Zn(NH₃)CO₃ [Pna2₁, no. 33], V_{N} / r2SCAN+rVV10 with HSE06 band edges / ZPL position for hole capture by a center of charge 0: 3.61 eV / E_rel (h⁺ capture at q = 0): 2.36 eV / average phonon energy for hole capture in charge state 0: 99 meV / lower-bound Huang-Rhys factor for capture of a hole by the defect with charge 0: 23.7 / classical hole capture barrier (q = 0): 0.17 eV / PL band maximum ħω_max for radiative capture of a VBM hole in charge state 0: 1.26 eV
Mg3BN3 [P4/mmm], Al on Mg's site, site 1a at 0 0 0, in the growth that favours it most / r2SCAN with HSE06 band edges / formation energy (charge +1, Fermi level at VBM): -0.56 eV / formation energy (charge 0, Fermi level at VBM): 0.67 eV / formation energy (charge -1, Fermi level at VBM): 2.04 eV
TiNiAs [Pnma], neutral As vacancy, As-rich / DFT-r2SCAN / ΔE_f: 3.09 eV
Co₂Mn₀.₇₅Ta₀.₂₅Al [Fm3̄m, no. 225], chemically disordered alloy / DFT-r2SCAN / mixing enthalpy: -12.2 meV per atom / Ω (regular solution model): -0.260 eV per shared site / total spin moment per atom: 0.88 Bohr magnetons per atom / crystal density: 8.14 g/cm3 / excess volume relative to Vegard's law: 0.5 %